Simulation summary

Formula & Symmetry & Functional & Result \\
\hline
orthorhombic Nb₅Ge & #65 & r2SCAN meta-GGA & EFG tensor eigenvalue V_zz for Ge -1.09 ×10²¹ V/m²; EFG asymmetry parameter η at the Ge site 0.80; Ge quadrupolar coupling constant C_Q (absolute value) 5.17 MHz; Ge NQR frequency ν_NQR (highest line) 0.815 MHz \\
monoclinic SrCI & #12 & r2SCAN+rVV10 & volume per atom 31.5 A^3/atom \\
orthorhombic Y₂OsB₆ & #55 & r2SCAN meta-GGA & B–B nearest-neighbor distance 1.72 Å; Os–B nearest-neighbor distance 2.34 Å; Y–B nearest-neighbor distance 2.60 Å \\
monoclinic K₅Ti₂S₆ & #15 & r2SCAN+rVV10 & E_hull 13 meV per atom; energy of cohesion 4.11 eV/atom; theoretical density 2.05 g/cm^3 \\